Simulation summary

According to r2SCAN (VASP, relaxed), the C-doped a-Ti$_{0.50}$Si$_{0.50}$/Si contact (wide-cell sample 10, dopant on Si site 1 in plane 3, with 4 Si neighbors) has a segregation energy relative to the bulk of -0.274 eV, a change in electron barrier height (ΔΦ$_B$,n) of -0.0277 eV and a change in volume relative to the undoped structure of -17.5 Å3. At the r2SCAN (VASP, relaxed, force limit: 0.01, k points: 3) level, substitutional B on Ge site 5 in plane 1 of the Si$_{0.5}$Ge$_{0.5}$/amorphous Ti$_{0.50}$(Si,Ge)0.50 interface (4 Ti and 2 Ge neighbors, wide sample 9) shows a segregation energy relative to the bulk of 0.198 eV, a change in electron barrier height (ΔΦ$_B$,n) of 0.117 eV and a change in volume relative to the undoped structure of -7.07 Å3. At the r2SCAN (our DFT code, on VASP's structure) level, the C-doped a-Ti$_{0.50}$(Si,Ge)0.50/Si$_{0.5}$Ge$_{0.5}$ contact (sample 9, dopant on Ge site 3 in plane 5, with 3 Ge and 1 Si neighbors) shows a segregation energy relative to the bulk of 0.224 eV and a change in electron barrier height (ΔΦ$_B$,n) of 0.00685 eV. At the PET-MAD (a learned potential, unrelaxed) level, In substituting for Si in atomic plane 4 of the interface between amorphous Ti$_{0.50}$(Si,Ge)0.50 and Si$_{0.5}$Ge$_{0.5}$ (site 1, coordinated by 2 Ge and 2 Si, sample 17) shows a segregation energy relative to the bulk of -0.244 eV. According to r2SCAN (VASP, relaxed, force limit: 0.01), P for Si in plane 3 (site 1, with 1 Ge and 3 Si as neighbours) at a contact of amorphous Ti0.50(Si,Ge)0.50 on Si0.5Ge0.5, wide sample 10 has a segregation energy relative to the bulk of -0.922 eV, a change in electron barrier height (ΔΦ$_B$,n) of -0.301 eV and a change in volume relative to the undoped structure of -9.23 Å3. At the HSE06 + spin-orbit coupling level, the B-doped a-Ti$_{0.33}$Si$_{0.67}$/Si contact (sample 3, dopant on Si site 2 in plane 3, with 4 Si neighbors) shows a segregation energy relative to the bulk of -0.534 eV and a change in electron barrier height (ΔΦ$_B$,n) of 0.803 eV. At the r2SCAN (VASP, relaxed) level, substitutional As on Ge site 5 of plane 3, with 2 Ge and 2 Si nearest neighbors, in wide sample 7 of an amorphous Ti$_{0.50}$(Si,Ge)0.50 contact to Si$_{0.5}$Ge$_{0.5}$ shows a segregation energy relative to the bulk of -0.771 eV, a change in electron barrier height (ΔΦ$_B$,n) of -0.237 eV and a change in volume relative to the undoped structure of 0.218 Å3. At the PET-MAD (a learned potential, unrelaxed) level, Ga substituting for Ge in an amorphous Ti$_{0.33}$(Si,Ge)0.67 contact film on Si$_{0.5}$Ge$_{0.5}$ (sample 3, site 3, 4 Ti and 2 Si neighbors) shows a segregation energy relative to the bulk of 0.275 eV. According to PET-MAD (a learned potential, unrelaxed), Se substituting for Si in the amorphous Ti$_{0.50}$(Si,Ge)0.50 film of a contact to Si$_{0.5}$Ge$_{0.5}$ (sample 4, site 1, 4 Ti and 3 Si neighbors) has a segregation energy relative to the bulk of -1.45 eV. At the r2SCAN (VASP, relaxed) level, the P-doped a-Ni$_{0.50}$Ge$_{0.50}$/Ge contact (sample 3, dopant on Ge site 1 in plane 3, with 4 Ge neighbors) shows a segregation energy relative to the bulk of -0.499 eV, a change in electron barrier height (ΔΦ$_B$,n) of -0.557 eV and a change in volume relative to the undoped structure of -1.62 Å3. According to PET-MAD (a learned potential, unrelaxed), Sb substituting for Si in the film (site 1, 2 Ti and 4 Si neighbors) of the amorphous Ti$_{0.50}$Si$_{0.50}$/Si contact (wide sample 4) has a segregation energy relative to the bulk of 0.0672 eV. At the PET-MAD (a learned potential, unrelaxed) level, sample 1 of the Sn-doped a-Ti$_{0.62}$Si$_{0.38}$/Si contact (dopant on Si site 14 of the film, coordination shell of 6 Ti) shows a segregation energy relative to the bulk of -0.528 eV. According to r2SCAN (VASP, relaxed), the In-doped a-Ti$_{0.33}$Si$_{0.67}$/Si contact (sample 4, dopant on Si site 4 in plane 5, with 4 Si neighbors) has a segregation energy relative to the bulk of -0.183 eV, a change in electron barrier height (ΔΦ$_B$,n) of 0.772 eV and a change in volume relative to the undoped structure of 6.76 Å3. At the r2SCAN (our DFT code, on VASP's structure) level, the S-doped a-Ti$_{0.50}$Si$_{0.50}$/Si contact (sample 14, dopant on Si site 1 in plane 2, with 4 Si neighbors) shows a segregation energy relative to the bulk of -1.79 eV and a change in electron barrier height (ΔΦ$_B$,n) of 0.00898 eV. At the r2SCAN (VASP, relaxed) level, the P dopant occupying void site 1, surrounded by 3 Ti and 3 Si atoms, in the film of amorphous-Ti$_{0.50}$Si$_{0.50}$-on-Si contact sample 23 shows a segregation energy relative to the bulk of -1.23 eV, a change in electron barrier height (ΔΦ$_B$,n) of -0.014 eV and a change in volume relative to the undoped structure of 4.78 Å3. At the PET-MAD (a learned potential, unrelaxed) level, S for Ge in the film (site 6, with 5 Ti, 1 Ge and 1 Si as neighbours) at a contact of amorphous Ti0.50(Si,Ge)0.50 on Si0.5Ge0.5, wide sample 4 shows a segregation energy relative to the bulk of -1.60 eV. According to HSE06 + spin-orbit coupling, the Ga-on-Si substitution with 2 Ti and 4 Si neighbours in the film of the a-Ti$_{0.50}$Si$_{0.50}$-on-Si contact (site 1, sample 6) has a segregation energy relative to the bulk of -1.17 eV and a change in electron barrier height (ΔΦ$_B$,n) of 0.106 eV. At the PET-MAD (a learned potential, unrelaxed) level, the Se-doped a-Ti$_{0.50}$Si$_{0.50}$/Si contact (wide-cell sample 1, dopant on Si site 8 in plane 5, with 4 Si neighbors) shows a segregation energy relative to the bulk of 0.0636 eV. At the HSE06 + spin-orbit coupling level, Al for Si in the film (site 11, with 7 Ti and 3 Si as neighbours) at a contact of amorphous Ti0.50(Si,Ge)0.50 on Si0.5Ge0.5, wide sample 3 shows a segregation energy relative to the bulk of -1.20 eV and a change in electron barrier height (ΔΦ$_B$,n) of 0.0284 eV. According to r2SCAN (VASP, relaxed, force limit: 0.01), P for Si in the film (site 4, with 6 Ni as neighbours) at a contact of amorphous Ni0.50Si0.50 on Si, sample 2 has a segregation energy relative to the bulk of -0.358 eV, a change in electron barrier height (ΔΦ$_B$,n) of -0.0792 eV and a change in volume relative to the undoped structure of 2.20 Å3. At the r2SCAN (VASP, relaxed) level, the Al-doped a-Mo$_{0.33}$Si$_{0.67}$/Si contact (sample 1, dopant on Si site 1 in plane 3, with 4 Si neighbors) shows a segregation energy relative to the bulk of -0.316 eV, a change in electron barrier height (ΔΦ$_B$,n) of 0.443 eV and a change in volume relative to the undoped structure of 1.55 Å3. At the HSE06 (our DFT code, unrelaxed) level, the P-doped a-Pt$_{0.50}$Si$_{0.50}$/Si contact (sample 2, dopant on Si site 4 in plane 2, with 4 Si neighbors) shows a segregation energy relative to the bulk of -0.925 eV and a change in electron barrier height (ΔΦ$_B$,n) of -0.520 eV. At the r2SCAN (VASP, relaxed) level, the P-on-Ge substitution with 7 Ti and 1 Ge neighbours in the film of the a-Ti$_{0.50}$Ge$_{0.50}$-on-Ge contact (site 6, sample 1) shows a segregation energy relative to the bulk of -1.94 eV, a change in electron barrier height (ΔΦ$_B$,n) of -0.0102 eV and a change in volume relative to the undoped structure of -4.42 Å3. According to r2SCAN (VASP, relaxed), Sb for Si in plane 1 (site 5, with 4 Ti and 2 Si as neighbours) at a contact of amorphous Ti0.50(Si,Ge)0.50 on Si0.5Ge0.5, wide sample 4 has a segregation energy relative to the bulk of -0.713 eV, a change in electron barrier height (ΔΦ$_B$,n) of 0.00293 eV and a change in volume relative to the undoped structure of 12.4 Å3.